formula	symmetry	theory	remark	result
Er2Ni3B6	Cmmm, #65	DFT (r2SCAN)	4f moments left out	maximum local magnetic moment 0.28 Bohr magnetons; Js 0.05 T; absolute value of the spin polarization at EF 15 %; min(E_non-FM) − EFM 4 meV per magnetic atom
Sr3Sc(BO3)3	R-3, #148	hybrid DFT (HSE06)	-	theoretical direct gap Eg^dir 6.73 eV; theoretical fundamental gap including spin–orbit effects 6.66 eV
Ba6CuAg	P-31c, #163	phonons alone in r2SCAN, at 300 K	-	electron MFP at 300 K from r²SCAN 3.4 nm
zirconium carbosulfide MAX phase	-	DFT-PBEsol	-	modulus of rigidity (G) 125 GPa; Young modulus 305 GPa